Compound & Case & Theory & Remark & Quadrupole coupling C_Q of ¹¹⁵In [MHz] & Field-gradient asymmetry η \\
\hline
a-InGaZnO4 obtained at a quenching rate of 3 K ps⁻¹ & In atom (with a share of the trapped electrons; neighbours O at 2.21, 2.26, 2.39, 2.40 and 2.40 Å; nearest metal Ga at 3.07 Å; 1.78 Å from the defect) at an O vacancy (charge 0; the missing O was bonded to 3 In and 1 Zn; nearest metals Zn at 1.7 Å, In at 1.8 Å, In at 2.6 Å, In at 3.1 Å and In at 3.3 Å) & HSE06 on r²SCAN geometries & such values missed their lab check, which had only other elements; a learned potential made the glass & -226 & 0.47 \\